Calculations on a Sn substitutional on As (SnAs) (site 4 of 4) in In6AlP3As4 [Cm, monoclinic] (1 of 12 replaced) with optB88-vdW yield a mean density of states in a window of roughly ±0.4 eV centred on EF of 0.439 states/eV per atom. With DFT (PBEsol), we obtain for a Si substitutional on P (SiP) in NaHgPO4 [Cmcm, orthorhombic] (1 of 4 replaced) a total spin moment per cell of 0.999 Bohr magnetons and a maximum atom-resolved spin moment of 0.189 Bohr magnetons. With HSE12s, we obtain for a neutral In vacancy defect (VIn) (site 2 of 4) in Au5Ag3In6Sn2 [Pmm2, orthorhombic] (32 atoms per supercell) a mean density of states in a window of roughly ±0.4 eV centred on EF of 0.303 states/eV per atom. With RPA@r2SCAN, we obtain for NiPdCu4Si2 [Cmmm] a NiCu2Si–PdCu2Si mixing energy (I4/mmm endmembers as reference) of 8.751 meV/atom. With r2SCAN meta-GGA, we obtain for a Pb substitutional on Ga (PbGa) (site 1 of 3) in Ga5Al2Sb7 [P1, triclinic] (1 of 10 replaced) a substitutional energy of 1.3 eV. Calculations on a neutral S vacancy defect (VS) (site 3 of 4) in CdZnSSe [R3m, rhombohedral] (48 atoms per supercell) with r2SCAN meta-GGA yield a mean outward NN displacement Δr around the defect of -0.470 Å and a largest displacement magnitude among host-lattice atoms of 0.710 Å. With r2SCAN+D3(BJ)-ATM+SOC, we obtain for the (110) surface of In2GeTe [I-42d] (9.0 Å film) an E_vac − E_CBM of 3.8 eV. With rVV10, we obtain for NbSn2S6 [P-31m, trigonal] a formation energy per atom of -0.7 eV per atom. Calculations on a neutral O interstitial in Pt5Zn6 [Immm] (33-atom cell) with HISS yield a mean density of states in a window of roughly ±0.4 eV centred on EF of 0.187 states/eV per atom. With BLYP+D3(BJ), we obtain for the (001) surface plane of silver selenate (Ag2SeO4) [Fddd, orthorhombic] (t_film = 9.4 Å) an ionization energy of 6.1 eV. With r2SCAN meta-GGA, we obtain for MgLu2Ge2 (100) [P4/mbm, tetragonal] (t_film = 10.6 Å) a workfunction of 3.1 eV. Calculations on Bi2Pd [Fm-3m, cubic] with r2SCAN meta-GGA yield a unit cell dimension a of 6.807 Å. Calculations on quaternary Heusler MnRhCoSn [F-43m, cubic] with DFT-LDA yield a mean density of states in a window of roughly ±0.2 eV centred on EF of 0.346 states/eV per atom, a mean Fermi velocity ⟨vF⟩ of 5.270 10⁵ m/s, a spin polarization near the Fermi level of 51.14 % and a maximum atom-resolved spin moment of 3.502 Bohr magnetons. Calculations on Ca5Ga (110) [P4/mmm, tetragonal] (t_film = 5.3 Å) with r2SCAN meta-GGA yield a mean nearest-neighbour (NN) spacing of 3.417 Å, a film thickness measured between the outermost atomic centers of 2.662 Å and a closest atom–atom distance of 3.062 Å. Calculations on FrPbBi (010) [Imm2, orthorhombic] (t_film = 7.2 Å) with DFT (PBEsol) yield a calculated band gap of 0.5 eV. With PET-MAD-S 1.6 (machine-learned potential), we obtain for Pd2Au2Ag3 (110) [C2/m, monoclinic] (t_film = 3.7 Å) a surface energy per unit area of 1.4 J m⁻².